Calculated properties

## hydroxylated α-cristobalite SiO2(101) (single silanols, 4.9 OH/nm²), surface O atom (bonded to Si, and to Hf of the adsorbate; 0.3 Å below the adsorbate-free surface's top heavy atom) beside the adsorbed product of the step O-HfCl3* + HCOOH → O-HfCl2(O2CH)* + HCl (earlier: HfCl4 binds at O-H and loses Cl as HCl), at a coverage of 0.61/nm²
r2SCAN+rVV10 results
remark: the product may have lower forms
interatomic distance between bonded O and Si atoms: 1.62 angstrom
O(surface)-Hf(adsorbate) bond distance: 1.93 angstrom